ordered Zr₁.₅Ti₁.₅Ga (P6̄m2, No. 187); PBEsol+DMFT; computed band gap 0.0 eV
GaSn (P6̄m2, No. 187); HSE06; computed band gap 0.0 eV
Ba₅Al₆ (P6̄m2, No. 187); HSE06; computed band gap 0.0 eV
ordered Ga₀.₈Al₀.₂P₀.₆As₀.₄ (Imm2, No. 44); HSE06; computed band gap 2.0 eV
C₄H₇BrINS₂ (Cc, No. 9); LDA; computed band gap 2.4 eV
LiAs3O8 (C2/m), +1.5% biaxial strain in the (001) plane; GW (G0W0 from HSE06); computed band gap 4.4 eV
TiSe₅ (Cmcm, No. 63); optB88-vdW; computed band gap 0.0 eV
NbZrB2 (Amm2); vdW-DF-cx; computed band gap 0.0 eV
ordered Ba₀.₅Ca₀.₅AgAs (P3̄m1, No. 164); HSE06; computed band gap 0.5 eV
Ti₂Ru₇ (Fmmm, No. 69), +1.5% uniaxial strain along [001], other dimensions held; HSE06; computed band gap 0.0 eV
PbO (P63mc); rev-vdW-DF2; computed band gap 1.6 eV [experiment: PbO (α-PbO litharge, tetragonal, P4/nmm): band gap 1.92 eV]
C₄N₅Se₃ (P1̄, No. 2), on the lattice of C4N5S3; HSE06+D3(BJ); computed band gap 0.0 eV